r2SCAN+rVV10 run on RbAtBr4 in C2/c finished: average electron effective mass = 2.10 m_e